Computed values

Q: What does r2SCAN+D4 give for the (0001) surface of Li6BiTe2 in P-3m1?
A: The E_surf is 0.31 J m-2.

Q: What does r2SCAN give for iron tin antimonide (FeSnSb) in P4/mbm, No. 127?
A: The density is 8.14 g/cm3, the decomposition energy ΔEd (compound minus competing phases) is 190 meV/atom, the E_coh is 3.31 eV per atom and the DOS at the Fermi level is 0.49 per eV per atom.

Q: What does HSE06 give for scandium disilicate in P21/c, No. 14?
A: The computed smallest valence-to-conduction band separation at the same k-point is 6.84 eV.

Task: estimate the r2SCAN result for AcCu2Al3 in P6/mmm.
Answer: compression modulus 92 GPa